First-principles data

Crystal & Symmetry & System & Method & Calculated band gap E$_{g}$ [eV] & experiment \\
\hline
Sc2Be4C5 & P-3m1 & no spin & r²SCAN & 0.66 & - \\
Ti(SeO3)2 & P21/c & - & DD-r2SCANH with spin-orbit coupling & 4.70 & - \\
Ag$_{2}$GaBTe$_{4}$ & I$\bar{4}$, tetragonal & - & HSE & 1.59 & - \\
MgGeAs$_{2}$ & Pna2$_{1}$, orthorhombic & - & HSE & 1.59 & - \\
Tl5VO5 & P1 & - & r2SCAN+rVV10 & 1.94 & - \\
TaCu3Po4 & Fmm2 & - & HSE & 1.33 & - \\
SbTe$_{2}$ & P2$_{1}$/c, monoclinic & - & HSE & 0.64 & - \\
Zn$_{3}$As$_{2}$ & Cmmm, orthorhombic & - & r²SCAN & 0.00 & Zn3As2 (phase not stated): band gap 0.9 eV \\
Na$_{4}$MgWO$_{6}$ & C2, monoclinic & - & HSE & 5.06 & - \\
Ba$_{3}$SnSe$_{4}$Cl$_{2}$ & Cmc2$_{1}$, orthorhombic & - & r²SCAN & 2.43 & - \\
HgZnSi2As4 & Pc & - & HSEsol & 1.57 & - \\
CsScP$_{2}$Se$_{6}$ & P312, trigonal & - & DD-r2SCANH with spin-orbit coupling & 3.67 & - \\
NbP$_{4}$O$_{12}$ & Pbcn, orthorhombic & - & HSE & 2.13 & - \\
CaC & Cmcm, orthorhombic & - & r²SCAN & 0.00 & - \\
scheelite-type PbWO$_{4}$ & - & - & r2SCANh & 4.39 & band gap 3.9 eV (scheelite) \\
Bi6TeO12 & R-3 & - & HSE & 3.59 & - \\